## a-HfO2 slab with 6.7 surface OH per nm², tetrakis(dimethylamido)hafnium adsorbed on a full inhibitor layer of butyl(dimethylamino)dimethylsilane (bound by SiMe2(nBu)(NMe2) + H* → SiC6H15* + C2H7N; 2.5 per nm²), less one molecule per cell,, 1.19 nm² cell
r2SCAN+rVV10 results
remark: not checked against measurements; includes a rearrangement of the surface; one patch of a glass that a learned potential made
molecular adsorption energy (negative if bound): -0.69 eV

## clean TiN(100) surface, reaction GaCl3 → GaCl2* + Cl* at a full inhibitor layer of aniline (bound by aniline → C6H6N* + ½ H2; 4.5 per nm²), less one molecule per cell,, 1.78 nm² cell
r2SCAN+rVV10 results
remark: not checked against measurements
reaction energy (from the separated reactants to the adsorbed products): -2.46 eV